## orthorhombic Pt3In8 (Cmmm, orthorhombic)
GGA-PBE results
ρ_calc: 9.66 g/cm³
formation energy with respect to competing phases: 32 meV/atom
cohesive energy: 3.55 eV/atom
total DOS at the Fermi energy: 0.44 per eV per atom

## tetragonal SrAcH5 (I4_1md, tetragonal)
r2SCAN meta-GGA results
ρ_calc: 5.37 g/cm³
formation energy with respect to competing phases: 8 meV/atom
cohesive energy: 3.09 eV/atom

## triclinic Ba2TeI3 (P-1, triclinic)
r²SCAN+rVV10 results
ρ_calc: 5.09 g/cm³
formation energy with respect to competing phases: 22 meV/atom
cohesive energy: 3.79 eV/atom

## Pt3Ga2Ge5 (I4/mmm)
r2SCAN meta-GGA results
ρ_calc: 10.36 g/cm³
formation energy with respect to competing phases: 146 meV/atom
cohesive energy: 4.46 eV/atom
total DOS at the Fermi energy: 0.33 per eV per atom

## NaHf3Pd5 (P4/nmm)
r²SCAN+rVV10 results
ρ_calc: 10.84 g/cm³
formation energy with respect to competing phases: 52 meV/atom
cohesive energy: 5.48 eV/atom
total DOS at the Fermi energy: 0.52 per eV per atom

## monoclinic CsBO2 (C2, monoclinic)
r²SCAN+rVV10 results
ρ_calc: 3.74 g/cm³
formation energy with respect to competing phases: 100 meV/atom
cohesive energy: 5.54 eV/atom
observed: CsBO2 (cubic): density = 3.7 g/cm³ (approximate)

## tetragonal LaNi2Ge2 (I4/mmm, tetragonal)
r2SCAN meta-GGA results
ρ_calc: 7.70 g/cm³
formation energy with respect to competing phases: -25 meV/atom
cohesive energy: 4.90 eV/atom
total DOS at the Fermi energy: 0.79 per eV per atom

## rhombohedral TlBi2CuSe4 (R3m, rhombohedral)
r²SCAN+rVV10 results
ρ_calc: 7.73 g/cm³
formation energy with respect to competing phases: 24 meV/atom
cohesive energy: 3.19 eV/atom

## tetragonal BaMo4P3 (P4/mmm, tetragonal)
GGA-PBE results
ρ_calc: 6.66 g/cm³
cohesive energy: 5.09 eV/atom
total DOS at the Fermi energy: 0.96 per eV per atom

## triclinic FePt7O16 (P-1, triclinic)
r2SCAN meta-GGA results
ρ_calc: 10.83 g/cm³
cohesive energy: 4.44 eV/atom

## trigonal Ba4RhPt3 (P-3m1, trigonal)
r2SCAN meta-GGA results
ρ_calc: 8.53 g/cm³
formation energy with respect to competing phases: 16 meV/atom
cohesive energy: 4.53 eV/atom
total DOS at the Fermi energy: 0.44 per eV per atom

## AgCuZnCl4 (Pc)
r2SCAN meta-GGA results
ρ_calc: 3.73 g/cm³
formation energy with respect to competing phases: 25 meV/atom
cohesive energy: 2.82 eV/atom

## hexagonal EuF3 (P6_3/m, hexagonal)
r2SCAN meta-GGA results
ρ_calc: 6.04 g/cm³
formation energy with respect to competing phases: 26 meV/atom
cohesive energy: 5.17 eV/atom
observed: EuF3 (Pnma): density = 6.79 g/cm³

## orthorhombic Sr2ScSn2 (Cmmm, orthorhombic)
r2SCAN meta-GGA results
ρ_calc: 4.65 g/cm³
formation energy with respect to competing phases: 41 meV/atom
cohesive energy: 3.55 eV/atom
total DOS at the Fermi energy: 0.23 per eV per atom

## tetragonal Mg2Rh (I4/mmm, tetragonal)
r2SCAN meta-GGA results
ρ_calc: 4.97 g/cm³
formation energy with respect to competing phases: -28 meV/atom
cohesive energy: 3.38 eV/atom
total DOS at the Fermi energy: 0.30 per eV per atom

## rhombohedral Na3AuPo2 (R-3c, rhombohedral)
r²SCAN+rVV10 results
ρ_calc: 5.84 g/cm³
formation energy with respect to competing phases: 26 meV/atom
cohesive energy: 2.70 eV/atom

## Zr2SnC MAX phase (P63/mmc)
r²SCAN+rVV10 results
ρ_calc: 7.25 g/cm³
formation energy with respect to competing phases: -16 meV/atom
cohesive energy: 6.70 eV/atom
total DOS at the Fermi energy: 0.38 per eV per atom
observed: density = 7.2 g/cm³ (theoretical density from lattice parameters)

## Nb3Os2CuSn3 (Cc)
r2SCAN meta-GGA results
ρ_calc: 10.13 g/cm³
formation energy with respect to competing phases: -4 meV/atom
cohesive energy: 5.64 eV/atom

## rhombohedral Nd4Ti3O12 (R-3, rhombohedral)
r2SCAN meta-GGA results
ρ_calc: 6.69 g/cm³
formation energy with respect to competing phases: 15 meV/atom

## trigonal RbAlMo2O8 (P-3, trigonal)
r2SCAN meta-GGA results
ρ_calc: 3.63 g/cm³
cohesive energy: 5.64 eV/atom

## tetragonal Ti2Ta (I4/mmm, tetragonal)
GGA-PBE results
ρ_calc: 8.72 g/cm³
formation energy with respect to competing phases: 94 meV/atom
cohesive energy: 6.14 eV/atom
total DOS at the Fermi energy: 2.13 per eV per atom

## tetragonal CsTiPt5Pb2 (P4/mmm, tetragonal)
r²SCAN+rVV10 results
ρ_calc: 12.87 g/cm³
formation energy with respect to competing phases: -49 meV/atom
cohesive energy: 5.36 eV/atom
total DOS at the Fermi energy: 0.38 per eV per atom

## tetragonal SrPdO2 (P4/mmm, tetragonal)
r2SCAN meta-GGA results
ρ_calc: 6.66 g/cm³
formation energy with respect to competing phases: 80 meV/atom
cohesive energy: 4.71 eV/atom

## trigonal ZrNi2P2 (P-3m1, trigonal)
r2SCAN meta-GGA results
ρ_calc: 6.28 g/cm³
formation energy with respect to competing phases: 11 meV/atom
cohesive energy: 5.35 eV/atom
total DOS at the Fermi energy: 0.72 per eV per atom

## tetragonal TmVO4 (I4_1/a, tetragonal)
r2SCAN meta-GGA results
ρ_calc: 6.94 g/cm³
formation energy with respect to competing phases: 22 meV/atom

## cubic Fe2BeSi (Fm-3m, cubic), NM calculation
r2SCAN meta-GGA results
ρ_calc: 6.50 g/cm³
cohesive energy: 4.58 eV/atom
total DOS at the Fermi energy: 1.061 per eV per atom

## ScSF (I4/m)
r2SCAN meta-GGA results
ρ_calc: 2.99 g/cm³
cohesive energy: 5.59 eV/atom

## rhombohedral PbCuI3 (R3m, rhombohedral)
r²SCAN+rVV10 results
ρ_calc: 6.06 g/cm³
cohesive energy: 2.78 eV/atom

## rhombohedral NaSnF3 (R-3, rhombohedral)
r²SCAN+rVV10 results
ρ_calc: 3.66 g/cm³
formation energy with respect to competing phases: 36 meV/atom
cohesive energy: 4.11 eV/atom

## In2O2(CO3) (Cm)
r2SCAN meta-GGA results
ρ_calc: 5.93 g/cm³
formation energy with respect to competing phases: 125 meV/atom
cohesive energy: 4.85 eV/atom

## orthorhombic Mo2SeCl2 (Cmcm, orthorhombic)
r²SCAN+rVV10 results
ρ_calc: 5.00 g/cm³
formation energy with respect to competing phases: 8 meV/atom
cohesive energy: 4.40 eV/atom

## monoclinic Li2TiO3 (C2/m, monoclinic)
r²SCAN+rVV10 results
ρ_calc: 3.49 g/cm³
formation energy with respect to competing phases: -62 meV/atom
cohesive energy: 5.70 eV/atom
observed: Li2TiO3 (C2/c): density = 3.42 g/cm³